Compound & Symmetry & Case & Theory & Remark & Result \\
\hline
Sc$_{6}$As$_{5}$Te & C2/m, #12 & neutral Te-on-Sc antisite defect (site 2 of 2), 36-atom cell, from the pure elements & r2SCAN & - & formation energy 5.66 eV \\
BaCaZnSe$_{3}$ & Cmcm, #63 & neutral missing Ca atom, 36-atom cell & PBEsol & doubtful: the moment doesn't fit the electron count, so bands are partly filled on this k-mesh & net spin moment of the cell 0.937 μB; largest spin moment on one atom 0.102 μB \\
La$_{6}$Ir$_{2}$PtNi & R3, #146 & substitutional Au impurity at the Pt site, 1 in 4 & MS-B86bl & - & density of states within about 0.4 eV of the Fermi level 0.786 states/eV per atom \\
TaMnNi$_{6}$ & P4/mmm, #123 & - & PBEsol+SOC & - & density of states within about 0.4 eV of the Fermi level 0.608 states/eV per atom; largest spin moment on one atom 3.470 μB; largest orbital moment on one atom, in size 0.021 μB \\
KLaTi2O6 & C2/m & S substituting for O (4-fold site), 1 in 18 & HSE06 & - & calculated widest gap near the Fermi level 4.495 eV; calculated gap between filled and empty levels 4.495 eV \\
Sn3Ge3Si & P1 & - & r2SCAN & - & density of states within about 0.4 eV of the Fermi level 0.073 states/eV per atom \\
La$_{2}$Pt$_{3}$NiGa$_{4}$ & P$\bar{4}$m2, #115 & neutral Ni-on-Pt antisite defect (4-fold site), 30-atom cell, from the pure elements & WC & doubtful: it includes the strain energy of another functional's geometry & formation energy 1.04 eV \\
KLiCdO$_{2}$ & C2/m, #12 & - & r2SCAN & - & volume 15.3 Å³/atom \\
Ta$_{2}$Nb$_{4}$As$_{3}$P$_{3}$ & Cm, #8 & neutral missing Ta atom (next to 2 As and 4 P), 36-atom cell & r2SCAN & - & density of states within about 0.4 eV of the Fermi level 0.370 states/eV per atom \\
CsAuF$_{6}$ & R$\bar{3}$m, #166 & (11$\bar{2}$0)-oriented surface, 8.1 Å film & r2SCAN & - & surface energy 0.09 J/m2 \\
Hf$_{5}$Sn$_{3}$B$_{4}$N$_{4}$ & Cm, #8 & - & MS0 & doubtful: it includes the strain energy of another functional's geometry & formation energy -0.65 eV/atom \\
Ca4MgAg & P4/mmm & neutral Ca interstitial, 24-atom cell, from the pure elements & LDA & doubtful: it includes the strain energy of another functional's geometry & formation energy 1.50 eV \\
GaBiTe$_{2}$ & R$\bar{3}$m, #166 & - & TASK & - & electron effective mass 0.05 m_e \\
A15 Mo$_{3}$Sn & Pm$\bar{3}$n, #223 & substitutional Au impurity at the Mo site, 1 in 24 & rev-vdW-DF2 & doubtful: it includes the strain energy of another functional's geometry & substitution energy 1.42 eV \\
Sn$_{3}$GeSi$_{2}$ & I$\bar{4}$m2, #119 & neutral missing Sn atom (next to 2 Ge and 2 Si), 30-atom cell, from the pure elements & PBEsol & - & formation energy 2.95 eV \\
β-TaNO & P21/c & Lu substituting for Ta, 6.25% Lu & vdW-DF-C09 & doubtful: the moment doesn't fit the electron count, so bands are partly filled on this k-mesh & net spin moment of the cell 1.428 μB; largest spin moment on one atom 0.332 μB \\